Calculated properties

| compound | symmetry | system | theory | result | measured |
|---|---|---|---|---|---|
| SrMgO2 | R-3m | - | LDA | crystal density 4.766 g/cm3; nearest-neighbor distance averaged over all atoms 2.269 Å; unit-cell parameter a 3.273 Å; cell parameter along the c axis 16.21 Å; avg. NN distance at the Mg site (6 neighbors) 2.208 Å | - |
| CuZnO2 | P3m1 | - | PBE | crystal density 5.521 g/cm3; nearest-neighbor distance averaged over all atoms 1.970 Å; unit-cell parameter a 3.236 Å; cell parameter along the c axis 5.336 Å; avg. NN distance at the Cu site (4 neighbors) 1.987 Å | - |
| SnCl4 | P2/c | - | r²SCAN+D3(BJ) | crystal density 3.257 g/cm3; nearest-neighbor distance averaged over all atoms 2.396 Å; unit-cell parameter a 6.306 Å; unit cell dimension b 7.192 Å; cell parameter along the c axis 6.183 Å; ∠(a, c) of the conventional cell 108.7 degrees | - |
| face-centered cubic Mo | - | - | PBEsol | crystal density 10.22 g/cm3; nearest-neighbor distance averaged over all atoms 2.804 Å; unit-cell parameter a 3.965 Å; avg. NN distance at the Mo site (12 neighbors) 2.804 Å | Mo (bcc, Im-3m): density 10.22 g/cm³ (293 K) |
| Sn2Si3 | Imm2 | - | PBEsol | crystal density 4.231 g/cm3; nearest-neighbor distance averaged over all atoms 2.454 Å; unit-cell parameter a 4.120 Å; unit cell dimension b 20.77 Å; cell parameter along the c axis 5.899 Å; avg. NN distance at the Sn site (4 neighbors) 2.629 Å | - |
| In2Sb2SeTe5 | Cm | - | PBE+D3(BJ) | crystal density 6.573 g/cm3; nearest-neighbor distance averaged over all atoms 2.851 Å; unit-cell parameter a 15.56 Å; unit cell dimension b 4.137 Å; cell parameter along the c axis 9.445 Å; ∠(a, c) of the conventional cell 98.56 degrees | - |
| InS | P63/mmc | initialized in the NiAs-type phase | PBE+D3(BJ) | crystal density 5.494 g/cm3; nearest-neighbor distance averaged over all atoms 2.820 Å; unit-cell parameter a 3.818 Å; cell parameter along the c axis 7.033 Å; shortest interatomic distance involving In 2.820 Å | InS (Pnnm): density 5.18 g/cm³ |
| Cd2Zn2S3Se | P3m1 | - | PBEsol | crystal density 4.837 g/cm3; nearest-neighbor distance averaged over all atoms 2.421 Å; unit-cell parameter a 3.994 Å; cell parameter along the c axis 13.19 Å; avg. NN distance at the Zn site (4 neighbors) 2.413 Å | - |
| MgS | R3m | - | PBEsol | crystal density 2.074 g/cm3; nearest-neighbor distance averaged over all atoms 2.446 Å; unit-cell parameter a 4.007 Å; cell parameter along the c axis 48.68 Å; shortest interatomic distance involving Mg 2.444 Å | MgS (Fm-3m): density 2.68 g/cm³ (pycnometry) |
| TaNbAsSb | Imm2 | - | PBE | crystal density 10.03 g/cm3; nearest-neighbor distance averaged over all atoms 2.674 Å; unit-cell parameter a 3.555 Å; unit cell dimension b 3.625 Å; cell parameter along the c axis 12.09 Å; avg. NN distance at the Sb site (6 neighbors) 2.783 Å | - |
| ZnS | P63mc | at 12 GPa, started as wurtzite | PBEsol | crystal density 4.728 g/cm3; nearest-neighbor distance averaged over all atoms 2.231 Å; shortest interatomic distance involving Zn 2.231 Å | ZnS (wurtzite 2H, P63mc) at ambient pressure: density 4.089 g/cm³ (X-ray density) |
| InAu2Sn | F-43m | - | PBE | crystal density 11.70 g/cm3; nearest-neighbor distance averaged over all atoms 3.070 Å; unit-cell parameter a 7.089 Å; avg. NN distance at the In site (8 neighbors) 3.070 Å | - |
| Sn3Al | P-6m2 | - | PBE | crystal density 6.259 g/cm3; nearest-neighbor distance averaged over all atoms 3.196 Å; unit-cell parameter a 3.253 Å; cell parameter along the c axis 11.09 Å; avg. NN distance at the Sn site (12 neighbors) 3.331 Å | - |
| Zn2SeTe | P3m1 | - | LDA | crystal density 5.818 g/cm3; nearest-neighbor distance averaged over all atoms 2.456 Å; unit-cell parameter a 4.074 Å; cell parameter along the c axis 6.700 Å; avg. NN distance at the Zn site (4 neighbors) 2.502 Å | - |
| Zr2S3Te | P3m1 | - | PBE+D3(BJ) | crystal density 4.821 g/cm3; nearest-neighbor distance averaged over all atoms 2.626 Å; unit-cell parameter a 3.594 Å; cell parameter along the c axis 12.51 Å; avg. NN distance at the Zr site (6 neighbors) 2.661 Å | - |
| perovskite-type YRh3B | Pm-3m | under biaxial strain of +4.5% in the (110) plane | r2SCAN | crystal density 8.806 g/cm3; nearest-neighbor distance averaged over all atoms 2.270 Å; shortest B nearest-neighbour distance 2.103 Å; d_max from B to its first coordination shell 2.183 Å; out-of-plane strain ε⊥ for the (110) orientation -3.330 % | - |
| HgPb3STe3 | Pmm2 | - | PBEsol | crystal density 8.228 g/cm3; nearest-neighbor distance averaged over all atoms 2.869 Å; unit-cell parameter a 4.490 Å; unit cell dimension b 12.05 Å; cell parameter along the c axis 4.612 Å; avg. NN distance at the Pb site (4 neighbors) 3.123 Å | - |
| HfGeO4 | Cmmm | - | PBE | crystal density 7.736 g/cm3; nearest-neighbor distance averaged over all atoms 1.959 Å; unit-cell parameter a 6.567 Å; unit cell dimension b 6.702 Å; cell parameter along the c axis 3.074 Å; avg. NN distance at the Hf site (6 neighbors) 2.075 Å | - |
| B-α CsSnI3 | - | +1.6% strain applied along the [001] axis | r2SCAN | crystal density 4.263 g/cm3; nearest-neighbor distance averaged over all atoms 3.385 Å; shortest I nearest-neighbour distance 3.116 Å; d_max from I to its first coordination shell 3.171 Å; avg. transverse strain εT -0.175 % | - |
| ZrSe2 | Fm-3m | - | PBE | crystal density 5.768 g/cm3; nearest-neighbor distance averaged over all atoms 2.856 Å; unit-cell parameter a 6.596 Å; avg. NN distance at the Se site (4 neighbors) 2.856 Å | ZrSe2 (hexagonal, P-3m1): density 5.48 g/cm³ |
| BiTaO4 | Pbcn | - | PBE | crystal density 8.596 g/cm3; nearest-neighbor distance averaged over all atoms 2.019 Å; unit-cell parameter a 5.258 Å; unit cell dimension b 12.78 Å; cell parameter along the c axis 5.219 Å; avg. NN distance at the Ta site (4 neighbors) 1.956 Å | BiTaO4 (phase not stated): density 9.149 g/cm³ (from XRD lattice parameters) |
| MnPSe3 | C2/m | - | rev-vdW-DF2 | crystal density 4.619 g/cm3; nearest-neighbor distance averaged over all atoms 2.317 Å; unit-cell parameter a 6.330 Å; unit cell dimension b 10.98 Å; cell parameter along the c axis 6.989 Å; ∠(a, c) of the conventional cell 107.2 degrees | - |
| ThHf2O6 | P-31m | - | r2SCAN | crystal density 8.958 g/cm3; nearest-neighbor distance averaged over all atoms 2.115 Å; unit-cell parameter a 5.442 Å; cell parameter along the c axis 4.950 Å; avg. NN distance at the Hf site (6 neighbors) 2.085 Å | - |
| MgCdTe2 | P3m1 | - | PBE | crystal density 4.600 g/cm3; nearest-neighbor distance averaged over all atoms 2.833 Å; unit-cell parameter a 4.643 Å; cell parameter along the c axis 7.577 Å; avg. NN distance at the Te site (4 neighbors) 2.843 Å | - |